According to PBEsol, neutral Mo on the Sn site (Mo_Sn) (3-fold site) in MoSn3S4Te4 (#8) (24 atoms/cell) has a density of states within about 0.4 eV of the Fermi level of 0.491 states/eV per atom. At the r2SCAN+rVV10 level, a two-dimensional structure of lithium osmium chloride (Li2OsCl6) (#148) (1L) shows an energy of formation of -1.27 eV/atom.